Simulation summary

Task: estimate the r²SCAN+rVV10 result for the NbN/Al0.75Y0.25N/NbN stack in short circuit ((0001)-oriented wurtzite film, Nb-terminated (111) electrodes) (abrupt single-domain model, film of 8 cation layers, zigzag-chain ordering of the minority cation, NaCl-type NbN coherently strained to the film, at the interface where P points from the electrode into the film) (remark: not checked against measurements; the electrode is strained by up to 7.4%; an electrode reconstructed).
Answer: N(film)–Nb(electrode) contacts per unit interface area 10.7 per nm², min. contact length (film N to electrode Nb) 2.02 Å, mean contact distance d(N_film–Nb_electrode) 2.09 Å, Al(film)–Nb(electrode) contacts per unit interface area 24.2 per nm², min. contact length (film Al to electrode Nb) 3.03 Å and mean contact distance d(Al_film–Nb_electrode) 3.24 Å

Task: estimate the LAK with a full core hole on r²SCAN geometries result for an O atom (of a hydroxyl; neighbours In at 2.13 Å (which has 6 O), In at 2.16 Å (5 O), Ga at 2.28 Å (6 O); H at 0.985 Å; 0.99 Å from the defect) at interstitial H (charge +1; as a hydroxyl; nearest metals In at 2.6 Å, Ga at 2.8 Å, In at 2.8 Å, Ga at 3.0 Å and Ga at 3.0 Å) in amorphous In-Ga oxide (In:Ga = 1:1) (1 eV broadening, energy scale calibrated to ZnO's measured peak) (remark: such values missed their lab check; a learned potential made the glass).
Answer: O K-edge absorption onset at a cross section of 0.25 Mb 533.49 eV, spectral centroid E_c of the oxygen K-edge absorption in the range 528 to 548 eV 539.70 eV, photon energy of the 1st of 4 absorption maxima at the oxygen K edge 534.8 eV, hν at the 2nd of 4 O K-edge absorption maxima 537.2 eV, E_peak (O K-edge absorption, peak 3 of 4) 540.0 eV and oxygen K-edge absorption peak energy (4th of 4 peaks) 544.5 eV

Q: What does HSE06 give for nitrogen incorporated in place of oxygen in an amorphous InGaZnO4 network quenched at 3 kelvin per picosecond (O site with O–Ga bonds of 1.89, 1.89 and 1.92 Å before defect formation, ε_F at the CBM, μ = ½E(N2) and ½E(O2)) (remark: a learned potential made the glass; not checked against measurements, and a related check on crystals missed; a single hole may be bound too weakly; one site in one model; includes a lasting rearrangement of the glass)?
A: The energy of formation for charge state 0 is 4.61 eV.

Task: estimate the PBEsol result for the band of the skeletal bend at N bonded to two C and Hf (mixed with the Hf-N stretch of N bonded to two C and Hf; rock of CH3 bonded to N; one mode per cell) at the reacting site before the step O-Hf(C5H5)(NMe2)2* → O-HfH(C5H5)(NMe2)* + MeN=CH2 (earlier: HfCp(NMe2)3 binds at O-H and loses NMe2 as HNMe2) on α-cristobalite SiO2(101) with 4.9 single silanols per nm² (1.6 nm² cell) (remark: not checked against measurements; rough, from few k-points).
Answer: I_IR per cell (in-plane, x + y) 13 km/mol